Calculated properties

## Ti3CdC2 (#166)
r2SCAN meta-GGA results
bulk modulus B: 140 GPa

## BaCdSe2 (#62)
r2SCAN+rVV10 results
bulk modulus B: 41 GPa

## MgZn7Se8 (F-43m)
r2SCAN meta-GGA results
bulk modulus B: 63 GPa

## VO (vanadium monoxide) (#131)
r2SCAN+U results
bulk modulus B: 160 GPa

## CrTa17N9 (Cm)
r2SCAN meta-GGA results
bulk modulus B: 287 GPa

## FeCoPd14Be16 (#225)
r2SCAN meta-GGA results
bulk modulus B: 191 GPa

## FeCrV2O8 (#1)
r2SCAN+U results
bulk modulus B: 139 GPa

## MnB3 (#12)
r2SCAN meta-GGA results
bulk modulus B: 259 GPa

## Sb2As (P-3m1)
r2SCAN meta-GGA results
bulk modulus B: 35 GPa

## ZrVO3 (#33)
r2SCAN+U results
bulk modulus B: 149 GPa

## orthorhombic lanthanum indate (#62)
r2SCAN meta-GGA results
bulk modulus B: 159 GPa

## CmSI (#14)
r2SCAN+rVV10 results
bulk modulus B: 48 GPa